First-principles data

| formula | case | theory | remark | (d_7,8 − d_bulk)/d_bulk for cation planes numbered from the face with higher E_vac [%] |
|---|---|---|---|---|
| unsupported (210) nanosheet comprising 8 cationic layers of antipolar Pbca-Hf0.5Zr0.5O2 | indexing cell: 10.0 × 5.2 × 5.1 Å, cation order: alternating Hf/Zr planes, H2O coverage: 6 per 73 Å² cell on each face | r²SCAN+rVV10 | not checked against measurements; sensitive to the arrangement of H | 2.5 |